Q: What does DFT-r2SCAN give for hexagonal CaNi3PdB (space group P6/mmm)?
A: The mean atomic volume is 13.1 Å³/atom.

Q: What does DFT-HSE06 give for monoclinic Ag3Ni(PO4)2 (space group C2/m)?
A: The theoretical band gap is 0.00 eV.

Q: What does DFT-r2SCAN give for cubic Co5PtS8 (space group F-43m)?
A: The ΔEf is -0.48 eV per atom.

Q: What does DFT-r2SCAN give for TlAgPbF6 (space group P42nm)?
A: The ⟨q_Bader⟩(Tl) is 1.91 e, the ⟨q_Bader⟩(Ag) is 0.82 e, the ⟨q_Bader⟩(Pb) is 1.65 e and the ⟨q_Bader⟩(F) is -0.73 e.

Q: What does r2SCAN shifted to the HSE06 gap give for monoclinic Na2Al2SeS3 (space group C2)?
A: The refractive index in the long-wavelength limit is 2.02, the ε_inf is 4.08, the index of refraction at 589 nm is 2.09, the Δn(λ → ∞) is 0.045, the double refraction for 589 nm light is 0.049 and the Abbe number Vd is 22.

Task: estimate the DFT-r2SCAN result for (NH4)3Ga2(PO4)3 (space group C2/c).
Answer: distance to the convex hull 0.0 meV per atom, atomization energy per atom 4.35 eV per atom and density 2.74 g/cm^3
Measurements on (NH4)3Ga2(PO4)3 (monoclinic) find a density of 2.73 g/cm³ (calculated from X-ray cell).

Q: What does DFT-r2SCAN give for rhombohedral La3Ni8Ag (space group R3m)?
A: The ΔEf is -0.23 eV per atom.

Task: estimate the DFT-r2SCAN result for Ba6Sr2Ca3 (space group C2/m).
Answer: ΔEf 0.05 eV per atom

Task: estimate the DFT-r2SCAN result for orthorhombic YScGa (space group Pnma).
Answer: ⟨V_Bader⟩(Y) 19.2 Å^3, ⟨V_Bader⟩(Sc) 15.2 Å^3 and ⟨V_Bader⟩(Ga) 37.5 Å^3

Task: estimate the DFT-r2SCAN result for monoclinic UTeO6 (space group P21/c).
Answer: compression modulus 44 GPa

Task: estimate the DFT-r2SCAN result for Ag4ZnIn7 (space group P-3m1).
Answer: ⟨V_Bader⟩(Ag) 21.0 Å^3, ⟨V_Bader⟩(Zn) 18.2 Å^3 and ⟨V_Bader⟩(In) 22.4 Å^3

Task: estimate the DFT-r2SCAN result for orthorhombic Cu2HgGeSe2S2 (space group Fmm2).
Answer: C11 107 GPa, C12 35.3 GPa, C13 58.7 GPa, C22 124 GPa, C23 56.6 GPa and C33 87.1 GPa

Task: estimate the r2SCAN+rVV10 shifted to the HSE06 gap result for monoclinic Cs5USe5 (space group C2/m).
Answer: theoretical optical absorption onset relative to Eg 0.04 eV, direct absorption onset at α = 10 μm⁻¹ 1.98 eV, direct optical absorption coefficient α at λ = 589 nm 13 per μm and η_max of an ideal 0.5 μm thick solar cell (direct transitions only) 25.9 %

Q: What does DFT-r2SCAN give for rhombohedral Zr3Co8Ir (space group R3m)?
A: The compression modulus is 182 GPa.

Q: What does DFT-r2SCAN give for Gd3OsO7 (space group Amm2)?
A: The electron effective mass m* is 1.10 m₀.

Q: What does DFT-r2SCAN give for TiMo5Ga2 (space group P-4m2)?
A: The ρλ product along the least favorable axis is 23.8 ×10⁻¹⁶ Ω m².

Task: estimate the DFT-r2SCAN result for cubic WCr4Ga (space group F-43m).
Answer: C11 381 GPa, C12 186 GPa and C44 116 GPa

Task: estimate the DFT-r2SCAN result for Nb5SiB2 T2 phase.
Answer: unscreened plasma frequency 3.12 eV, rms electron group velocity at EF 3.81 ×10⁵ m/s, ρλ 20.4 ×10⁻¹⁶ Ω m², smallest principal plasma frequency 2.95 eV, maximum Drude plasma frequency 3.20 eV and resistivity–mean free path product along the best axis 19.3 ×10⁻¹⁶ Ω m²

Q: What does r2SCAN+rVV10 shifted to the HSE06 gap give for monoclinic C7H5Cl2O2Re (space group P21/m)?
A: The direct absorption onset at α = 1 μm⁻¹ is 3.14 eV, the theoretical optical absorption onset relative to Eg is 0.29 eV, the direct absorption onset at α = 10 μm⁻¹ is 4.27 eV, the direct optical absorption coefficient α at λ = 589 nm is 0.00 per μm and the η_max of an ideal 0.5 μm thick solar cell (direct transitions only) is 2.2 %.

Task: estimate the DFT-r2SCAN result for rhombohedral AuCrSe2 (space group R-3m).
Answer: compression modulus 70 GPa

Task: estimate the r2SCAN+U result for tetragonal RbMnCl2F (space group P4/mmm).
Answer: electron effective mass in the ab plane 0.38 m₀ and me* along c 0.62 m₀

Q: What does DFT-r2SCAN give for tetragonal La5AgAl4 (space group P4/mmm)?
A: The unscreened Drude plasma frequency ħω_p is 2.60 eV, the minimum Drude plasma frequency over polarization directions is 2.00 eV, the first (lowest) plasmon energy is 11.74 eV, the −ε1/ε2 at 633 nm is 0.29, the percentage of solar radiation absorbed by an opaque slab is 38 % and the T_vis of a 10 nm film is 21 %.

Q: What does r2SCAN+U give for orthorhombic Li2VF4 (space group Imma)?
A: The mean local plus induced spin moment per V atom is 3 Bohr magnetons.

Q: What does r2SCAN+rVV10 give for triclinic C10H40Mn2N10S6Sn2 (space group P-1)?
A: The ⟨V_Bader⟩(N) is 13.4 Å^3, the ⟨V_Bader⟩(H) is 5.3 Å^3, the ⟨V_Bader⟩(Mn) is 11.1 Å^3, the ⟨V_Bader⟩(Sn) is 18.1 Å^3, the ⟨V_Bader⟩(C) is 7.8 Å^3 and the ⟨V_Bader⟩(S) is 34.9 Å^3.